DFT results

Ga2LaSr in P21/m, #11, (010) surface plane, d_slab = 4.3 Å by r2SCAN+SOC => work function 2.45 eV
MgPtSn in P-62m, #189, (10-10) surface plane, d_slab = 4.3 Å by GGA-PBEsol (remark: doubtful: this method may have relaxed the cell to another structure than the given one) => specific surface energy 1.15 J/m²